DFT results

compound  space group  case  method  remark  energy of formation [eV]
monoclinic KICl2 (potassium dichloroiodate(I))  C2/c, No. 15  K_{i}^{0}, 32-atom cell, from the pure elements  WC  doubtful: it includes the strain energy of another functional's geometry  -2.10
tetragonal Li2SnF6 (lithium hexafluorostannate)  P42/mnm, No. 136  V_{F}^{0} (site 1 of 2), 36-atom cell, from the pure elements  r2SCAN  -  5.01
trigonal CaYPd8B2  P-31m, No. 162  B_{Pd}^{0} (13-fold site), 36-atom cell, from the pure elements  r2SCAN  -  1.80
trigonal HfZr2TiN4  P3m1, No. 156  Hf_{Ti}^{0}, 32-atom cell, from the pure elements  PET-OMAD-S (machine-learned potential)  -  -0.33
monoclinic Ni5Cu3In4  P2/m, No. 10  V_{Cu}^{0} (next to 4 In and 8 Ni), 24-atom cell, from the pure elements  PET-OMat-S (machine-learned potential)  -  0.87
Al2S2ClBr  Cm  neutral S vacancy (site 2 of 2), 36-atom cell, from the pure elements  r2SCAN+D3(BJ)  -  4.22
Nb2WMoSe8  P1  neutral Se vacancy (site 5 of 8), 24-atom cell, from the pure elements  PET-OMAD-S (machine-learned potential)  doubtful: it includes the strain energy of another functional's geometry  3.24
monoclinic Ga2AlN2As  Pm, No. 6  As_{Ga}^{0} (site 1 of 4), 24-atom cell, from the pure elements  HSE06  doubtful: it includes the strain energy of another functional's geometry  2.79
hexagonal TaMnB4  P6/mmm, No. 191  B_{Mn}^{0}, 48-atom cell, from the pure elements  PBEsol  -  3.83
monoclinic Pt2Se3  C2/m, No. 12  V_{Se}^{0} (site 2 of 3), 30-atom cell, Se-rich  LDA  doubtful: it includes the strain energy of another functional's geometry  2.59
monoclinic MgNiF5  C2/c, No. 15  Mg_{i}^{0}, 28-atom cell, from the pure elements  HSE06  not the ground state; doubtful: it includes the strain energy of another functional's geometry  -7.92
tetragonal PtAu2Zn  I-4m2, No. 119  V_{Au}^{0} (site 1 of 2), 32-atom cell, from the pure elements  PET-OMat-S (machine-learned potential)  -  0.78